Computed values

(2×1)-reconstructed silicon (100) surface with one chlorine atom bonded to each dimer atom, one impact of a neutral 15 eV Ar atom, incident along the normal, aimed at a point 0.1 Å from the highest Si atom, on a line that passes 0.75 Å from Cl 1.9 Å above the top and 0.10 Å from Si at the top, slab at 0 K, depths below the host's highest atom, negative above it
functional: r2SCAN molecular dynamics
remark: one trajectory, not a mean
distance from the projectile to its nearest atom (at 1.3 fs): 3.67 Å
distance from the projectile to its nearest atom (at 8.9 fs): 3.04 Å
distance from the projectile to its nearest atom (at 16.6 fs): 2.43 Å
distance from the projectile to its nearest atom (at 25.1 fs): 1.93 Å
distance from the projectile to its nearest atom (at 29.3 fs): 1.86 Å
distance from the projectile to its nearest atom (at 38.8 fs): 2.25 Å